Computed values

According to r2SCAN, zirconium nitride (ZrN) (space group P6_3/mmc, no. 194) has a density of 7.23 g/cm³, a cohesive energy E_c of 7.19 eV atom⁻¹ and an electronic DOS g(E_F) of 0.101 per eV per atom. As measured, ZrN (Fm-3m) has a cohesive energy of 335 kcal/mol. As measured, ZrN (NaCl type, Fm-3m) has a density of 7.349 g/cm³ (X-ray density).